* MoN2Ti (#194): DFT (r2SCAN) O2 uptake by weight in the first reaction step 3.7 %